Calculated properties

Calculations on AlP (F-43m) with Te on 3.12% of the P sites (7.6×10²⁰ cm⁻³) (periodic array of neutral dopants, at the undoped r2SCAN lattice, no spin-orbit coupling) with TASK on r²SCAN geometries (remark: not checked against measurements) yield a free-electron-to-donor ratio n/N_D of 1.
With r²SCAN, we obtain for heavily Ta-doped ZnO (P6₃mc) at a doping level of 5.9×10²⁰ cm⁻³ (1.39% of Zn replaced) (periodic impurity array (q = 0), undoped r2SCAN latt. params., site sym. 3m, w/o SOC) (remark: not checked against measurements; another form is close in energy, and other methods may prefer it; one dopant per cell can't show mixed charge states) a free-electron-to-donor ratio n/N_D of 1.
Calculations on heavily Si-doped InN (P6₃mc) at a doping level of 8.9×10²⁰ cm⁻³ (2.78% of In replaced) (periodically doped with neutral impurities, r2SCAN cell parameters from before doping, excluding SOC) with TASK on r²SCAN geometries (remark: not checked against measurements) yield a free-electron-to-donor ratio n/N_D of 1.
Calculations on R3m InGaZnO4 with 11.1% of the Zn atoms replaced by V (1.4×10²¹ cm⁻³) (non-SOC calculation, crystal with distinct Ga and Zn layers, ordered array of charge-neutral dopants, undoped lattice constants from r2SCAN) with r²SCAN (remark: not checked against measurements; one dopant per cell can't show mixed charge states) yield a free-electron-to-donor ratio n/N_D of 1.
With TASK on r²SCAN geometries, we obtain for InGaZnO4 (R3m) with Te on 11.1% of the In sites (1.4×10²¹ cm⁻³) (crystal with Ga and Zn in separate layers, periodic array of neutral dopants, at the undoped r2SCAN lattice, site symmetry m, no spin-orbit coupling) (remark: not checked against measurements; another form is close in energy, and other methods may prefer it; one dopant per cell can't show mixed charge states) a free-electron-to-donor ratio n/N_D of 1.
With LAK on r²SCAN geometries, we obtain for Zn2SnO4 (P4122) with a 3.12% Ge fraction on the Zn sublattice (7.7×10²⁰ cm⁻³) (neutral dopants periodically arranged on sites of symmetry 2 with 6-fold oxygen coordination, undoped lattice constants from r2SCAN, SOC omitted) (remark: not checked against measurements; another form is close in energy, and other methods may prefer it) a free-electron-to-donor ratio n/N_D of 2.
Calculations on rutile GeO2 (P42/mnm) with Sb on 2.08% of the Ge sites (7.5×10²⁰ cm⁻³) (periodic array of neutral dopants, at the undoped r2SCAN lattice, no spin-orbit coupling) with r²SCAN (remark: not checked against measurements) yield a free-electron-to-donor ratio n/N_D of 1.
With TASK on r²SCAN geometries, we obtain for Te-doped InSb (F-43m, 2.3×10²⁰ cm⁻³, 1.56% of Sb sites substituted) (periodically repeated neutral impurity, at the pure host's r2SCAN+rVV10 lattice constants, SOC not included) (remark: not checked against measurements) a free-electron-to-donor ratio n/N_D of 1.
Calculations on GaAlAs2 (P-4m2) with Te on 1.56% of the As sites (3.4×10²⁰ cm⁻³) (ordered alloy, periodic array of neutral dopants, at the undoped r2SCAN lattice, no spin-orbit coupling) with TASK on r²SCAN geometries (remark: not checked against measurements) yield a free-electron-to-donor ratio n/N_D of 1.
With LAK on r²SCAN geometries, we obtain for the P63mc phase of ZnO incorporating 2.6×10²¹ Bi atoms per cm³ in place of 6.25% of its Zn atoms (periodically doped with neutral impurities, r2SCAN cell parameters from before doping, excluding SOC) (remark: not checked against measurements; one dopant per cell can't show mixed charge states) a free-electron-to-donor ratio n/N_D of 1.
Calculations on MgZnO2:F (space group Pmc2₁) with F substituting 6.25% of O, [F_O] = 2.6×10²¹ cm⁻³ (ordered alloy, periodic array of neutral dopants, site beside 2 Mg and 2 Zn, at the undoped r2SCAN lattice, site symmetry m, no spin-orbit coupling) with HSE06 on r²SCAN geometries (remark: not checked against measurements; another form is close in energy, and other methods may prefer it) yield a free-electron-to-donor ratio n/N_D of 1.
With TASK on r²SCAN+rVV10 geometries, we obtain for Br-doped γ-InSe (space group R3m), 3.12% Br on the Se sublattice, 5.3×10²⁰ cm⁻³ (layered bulk, ordered neutral dopant array, 3m site with 3 nearest In in its layer's upper half along z, undoped-host r2SCAN+rVV10 cell, no SOC) (remark: not checked against measurements; another form is close in energy, and other methods may prefer it) a free-electron-to-donor ratio n/N_D of 1.
Calculations on F-substituted anatase TiO2 (I41/amd) ([F] = 1.8×10²¹ cm⁻³, 3.12% of O sites) (periodically doped with neutral impurities, r2SCAN cell parameters from before doping, excluding SOC) with r²SCAN (remark: not checked against measurements) yield a free-electron-to-donor ratio n/N_D of 1.
With r²SCAN, we obtain for InAlP2 (P-4m2) with Te on 6.25% of the P sites (1.4×10²¹ cm⁻³) (ordered alloy, periodic array of neutral dopants, at the undoped r2SCAN lattice, no spin-orbit coupling) (remark: not checked against measurements) a free-electron-to-donor ratio n/N_D of 1.
With LAK on r²SCAN geometries, we obtain for the P63mc phase of ZnO incorporating 2.6×10²¹ Mo atoms per cm³ in place of 6.25% of its Zn atoms (dopants neutral and periodically arranged, cell fixed at undoped r2SCAN, Wyckoff site symmetry m, no SOC) (remark: not checked against measurements; another form is close in energy, and other methods may prefer it; one dopant per cell can't show mixed charge states) a free-electron-to-donor ratio n/N_D of 1.
With r²SCAN, we obtain for R3m InGaZnO4 with 11.1% of the Zn atoms replaced by Tl (1.4×10²¹ cm⁻³) (non-SOC calculation, crystal with distinct Ga and Zn layers, ordered array of charge-neutral dopants, undoped lattice constants from r2SCAN) (remark: not checked against measurements; one dopant per cell can't show mixed charge states) a free-electron-to-donor ratio n/N_D of 1.
With LAK on r²SCAN geometries, we obtain for α-Ga2O3 (R-3c) with Cl on 1.04% of the O sites (6.5×10²⁰ cm⁻³) (periodic array of neutral dopants, at the undoped r2SCAN lattice, no spin-orbit coupling) (remark: not checked against measurements) a free-electron-to-donor ratio n/N_D of 1.
Calculations on substitutionally Ga-doped w-CdSe (P6₃mc), Ga_Cd at 2.78% site fraction of the Cd sublattice, 4.9×10²⁰ cm⁻³ (periodically repeated neutral impurity, at the pure host's r2SCAN+rVV10 lattice constants, SOC not included) with LAK on r²SCAN geometries (remark: not checked against measurements) yield a free-electron-to-donor ratio n/N_D of 1.
Calculations on S_P-doped InAlP2 (P-4m2) at 3.12% site fraction, 6.8×10²⁰ S/cm³ (ordered alloy phase, periodic dopants in the neutral charge state, undoped r2SCAN lattice vectors, spin-orbit effects omitted) with HSE06 on r²SCAN geometries (remark: not checked against measurements) yield a free-electron-to-donor ratio n/N_D of 1 and a computed energy gap of the pure host crystal of 2.267 eV.
Calculations on Se-doped GaP (F-43m, 3.9×10²⁰ cm⁻³, 1.56% of P sites substituted) (periodically doped with neutral impurities, r2SCAN cell parameters from before doping, excluding SOC) with TASK on r²SCAN geometries (remark: not checked against measurements) yield a free-electron-to-donor ratio n/N_D of 1.
Calculations on γ-InSe (R3m) with Si on 3.12% of the In sites (5.3×10²⁰ cm⁻³) (bulk layered crystal, periodic array of neutral dopants, site beside 3 Se and 1 In (in its layer's upper half, along z), at the undoped r2SCAN+rVV10 lattice, site symmetry 3m, no spin-orbit coupling) with LAK on r²SCAN+rVV10 geometries (remark: not checked against measurements; another form is close in energy, and other methods may prefer it) yield a free-electron-to-donor ratio n/N_D of 1.
With HSE06 on r²SCAN geometries, we obtain for Zn2SnO4 (P4122) with Ga on 12.5% of the Zn sites (3.1×10²¹ cm⁻³) (periodic array of neutral dopants, site beside 6 O, at the undoped r2SCAN lattice, site symmetry 2, no spin-orbit coupling) (remark: not checked against measurements; another form is close in energy, and other methods may prefer it) a free-electron-to-donor ratio n/N_D of 1.
Calculations on In2O3 (cubic, Ia-3) with a substitutional Si content of 4.8×10²⁰/cm³ (1.56% of In lattice sites) (neutral dopants periodically arranged on sites of symmetry -3 with 6-fold oxygen coordination, undoped lattice constants from r2SCAN, SOC omitted) with TASK on r²SCAN geometries (remark: not checked against measurements; another form is close in energy, and other methods may prefer it) yield a free-electron-to-donor ratio n/N_D of 1.
Calculations on heavily I-doped ZnO (P6₃mc) at a doping level of 5.9×10²⁰ cm⁻³ (1.39% of O replaced) (periodically doped with neutral impurities, r2SCAN cell parameters from before doping, excluding SOC) with r²SCAN (remark: not checked against measurements) yield a free-electron-to-donor ratio n/N_D of 1.
Calculations on cubic BN (F-43m) doped with Se on 1.56% of the N sites (1.3×10²¹ cm⁻³) (periodically doped with neutral impurities, r2SCAN cell parameters from before doping, excluding SOC) with LAK on r²SCAN geometries (remark: not checked against measurements) yield a free-electron-to-donor ratio n/N_D of 1.
Calculations on heavily Nb-doped ZnO (P6₃mc) at a doping level of 5.9×10²⁰ cm⁻³ (1.39% of Zn replaced) (dopants neutral and periodically arranged, cell fixed at undoped r2SCAN, Wyckoff site symmetry m, no SOC) with TASK on r²SCAN geometries (remark: not checked against measurements; another form is close in energy, and other methods may prefer it; one dopant per cell can't show mixed charge states) yield a free-electron-to-donor ratio n/N_D of 2.
With r²SCAN, we obtain for S-doped AlP (F-43m, 7.6×10²⁰ cm⁻³, 3.12% of P sites substituted) (periodically doped with neutral impurities, r2SCAN cell parameters from before doping, excluding SOC) (remark: not checked against measurements) a free-electron-to-donor ratio n/N_D of 1.
Calculations on GaAlAs2 (P-4m2) at a substitutional S doping level of 1.4×10²¹/cm³ (6.25% of As positions) (ordered alloy phase, periodic dopants in the neutral charge state, undoped r2SCAN lattice vectors, spin-orbit effects omitted) with HSE06 on r²SCAN geometries (remark: not checked against measurements) yield a free-electron-to-donor ratio n/N_D of 1 and a computed energy gap of the pure host crystal of 1.824 eV.
With TASK on r²SCAN geometries, we obtain for BP (F-43m) with Sn on 3.12% of the B sites (1.3×10²¹ cm⁻³) (periodic array of neutral dopants, at the undoped r2SCAN lattice, no spin-orbit coupling) (remark: not checked against measurements) a free-electron-to-donor ratio n/N_D of 1.